{"compound": "ScGaNb2O8", "space_group": "P-1", "system": "+1.5% biaxial strain in the (010) plane", "method": "CHGNet 0.3.0+D3(BJ) (machine-learned potential)", "energy relative to the unstrained cell [meV/atom]": 4.157, "mean in-plane stress, positive in tension [GPa]": 3.886}
{"compound": "intermetallic Mg4RhCd2Ag", "space_group": "#166", "method": "DFT-PBEsol", "formation energy [eV per atom]": -0.23}
{"compound": "WKCs2BrCl5", "space_group": "#107", "method": "LAK", "remark": "doubtful: it includes the strain energy of another functional's geometry", "formation energy [eV per atom]": -1.64}
{"compound": "Al2CuPt2CoMo2", "space_group": "#115", "method": "MACE-MPA-0 (machine-learned potential)", "volume [Å³ per atom]": 14.4}
{"compound": "Ba3IrO6", "space_group": "C2/m", "method": "mBEEF", "largest spin moment on one atom [μB]": 1.582}
{"compound": "W2FeB2", "space_group": "P4/mbm", "method": "DFT (LDA)", "density of states within about 0.2 eV of the Fermi level [states/eV per atom]": 0.568, "spin polarisation near the Fermi level [%]": -48.17, "largest spin moment on one atom [μB]": 1.280}
{"compound": "Pb2In2S3Po2", "space_group": "P-3m1", "system": "+0.8% biaxial strain in the (0001) plane", "method": "r2SCAN+rVV10", "lattice constant a [Å]": 4.226, "lattice constant c [Å]": 16.62, "density [g/cm³]": 7.482, "mean distance to the nearest neighbour [Å]": 2.942, "shortest distance from Po to its first shell of neighbours [Å]": 2.918, "longest distance from Po to its first shell of neighbours [Å]": 2.918}
{"compound": "wurtzite GeC", "space_group": "#186", "system": "(0001) in-plane biaxial strain of -0.75%", "method": "DFT-PBEsol", "strain normal to the (0001) plane [%]": 0.157}